Simulation summary

crystal  space group  functional  near-Fermi-level density of states (DOS, window half-width ≈ 0.2 eV) [states/eV per atom]
Ti-Ir-Ni compound Ti₄IrNi₃  R3̄m  SOGGA  1.209